{"formula": "tetragonal ScZr2GaC", "sg": "P4/mmm", "xc": "r²SCAN", "formation energy [eV/atom]": -0.69}
{"formula": "orthorhombic Fe5NiPt4", "sg": "Pmmm", "xc": "r²SCAN", "bulk modulus [GPa]": 211}
{"formula": "monoclinic CoInTiSe3", "sg": "P21/m", "xc": "r²SCAN", "Curie Weiss temperature [K]": -235}
{"formula": "orthorhombic YNi5As2", "sg": "Immm", "xc": "r²SCAN", "resistivity times mean free path along worst axis [×10⁻¹⁶ Ω m²]": 16.2, "spin polarisation of current [%]": 46}
{"formula": "monoclinic C5H6ClN3", "sg": "P21/c", "xc": "r²SCAN+rVV10", "formation energy [eV/atom]": -0.04}
{"formula": "cubic CaYRhPt", "sg": "F-43m", "xc": "r²SCAN", "volume [Å³/atom]": 20.2}
{"formula": "Y6Pd2In", "sg": "Immm", "xc": "r²SCAN", "volume [Å³/atom]": 27.1}
{"formula": "Ni3Ir8", "sg": "C2/m", "xc": "r²SCAN", "elastic constant (C11) [GPa]": 567, "elastic constant (C12) [GPa]": 236, "elastic constant (C13) [GPa]": 191, "elastic constant (C22) [GPa]": 465, "elastic constant (C23) [GPa]": 248, "elastic constant (C33) [GPa]": 552}